First-principles data

Sb4Te5S (space group Cm), (40-1) surface; r²SCAN+rVV10; surface formation energy 0.28 J/m^2
InSnTe (indium tin telluride) (space group R-3m, #166), (0001) face; r2SCAN; surface formation energy 0.03 J/m^2
Cu2GeS3 (space group Imm2), (100) surface; r2SCAN; surface formation energy 0.38 J/m^2
La-Cu-Ga compound LaCu2Ga3 (space group P6/mmm, #191), (10-10) face; r2SCAN; surface formation energy 0.99 J/m^2
TiSnO4 (titanium tin oxide) (space group Cmmm, #65), (100) face; r²SCAN+rVV10; surface formation energy 1.54 J/m^2
NaCd11C12N24 (space group C2/m, #12), (33-1) face; r2SCAN; surface formation energy 0.38 J/m^2
Ba3Ga2O6 (barium gallium oxide) (space group I4/mmm, #139), (001) face; r2SCAN; surface formation energy 0.44 J/m^2
γ-titanium aluminide (space group P4/mmm, #123), (101) face; r²SCAN+rVV10; surface formation energy 2.06 J/m^2
calcium gallate (space group Pna21, #33), (110) face; r2SCAN; surface formation energy 0.95 J/m^2
Ca2Pd6P3 (calcium palladium phosphide) (space group P-62m, #189), (10-10) face; r2SCAN; surface formation energy 1.03 J/m^2
Ge2P2Se5 (space group P-3m1, #164), (01-11) face; r²SCAN+rVV10 (remark: perhaps lowered by a distortion); surface formation energy 0.23 J/m^2
V7Mo (space group R-3m), (11-20) surface; r2SCAN; surface formation energy 2.55 J/m^2
La-Co-Ga compound LaCo2Ga5 (space group Immm, #71), (101) face; r2SCAN; surface formation energy 1.30 J/m^2
Y6C2N (space group C2/m, #12), (20-1) face; r2SCAN; surface formation energy 1.00 J/m^2
RbCu4S3 (space group P4/mmm), (101) surface; r2SCAN; surface formation energy 0.33 J/m^2
Ce-Ir compound CeIr2 (space group Fd-3m, #227), (331) face; PBEsol; surface formation energy 2.07 J/m^2
Rh-Ag-Zn compound Rh5AgZn6 (space group Immm, #71), (100) face; r2SCAN; surface formation energy 1.75 J/m^2
AgCdInS3 (silver cadmium indium sulfide) (space group Cc, #9), (010) face; r²SCAN+rVV10; surface formation energy 0.49 J/m^2
Cr5Si (chromium silicide) (space group P-3m1, #164), (0001) face, spin-unpolarized; PBEsol; surface formation energy 3.24 J/m^2
Ba3Te4O11 (space group P-1), (100) surface; r²SCAN+rVV10; surface formation energy 0.51 J/m^2
Cu19Sn16 (space group P1), (1-10) surface; r2SCAN; surface formation energy 0.89 J/m^2
InPS4 (space group I-4), (301) surface; r²SCAN+rVV10; surface formation energy 0.51 J/m^2
Y-Ag-Bi compound YAgBi2 (space group P4/nmm, #129), (102) face; r²SCAN+rVV10; surface formation energy 0.81 J/m^2
Mo6GaGe (molybdenum gallium germanide) (space group Pm-3, #200), (210) face; r2SCAN; surface formation energy 2.82 J/m^2